Calculations on substitutional sulfur on the oxygen site neighboring substitutional carbon on the oxygen site in alpha-quartz silica (charge 0, atom: C with 1 S at 1.78 Å and 2 Si at 1.79 Å, part of the defect) with r2SCAN ΔSCF (remark: such values missed their lab check) yield a core-level C 1s binding-energy shift (relative to C on Si's site at charge 0) of -9.28 eV, an initial-state part of the C 1s shift (relative to C on Si's site at charge 0) of -8.00 eV and a final-state (screening) part of the C 1s shift (relative to C on Si's site at charge 0) of -1.28 eV.